Computed values

Task: estimate the PET-OMAD-S (machine-learned potential) result for a 2D slab of GaAl₅Se₃S₃.
Answer: highest Gamma-point phonon wavenumber of the calculated cell 467.5 cm-1 and ΔE_mix vs. isostructural 2D Ga₂SeS and 2D Al₂SeS -4.619 meV per atom

Task: estimate the SevenNet-l3i5 (machine-learned potential) result for YSc2InAlN5 in Imm2.
Answer: highest Gamma-point phonon wavenumber of the calculated cell 644.1 cm-1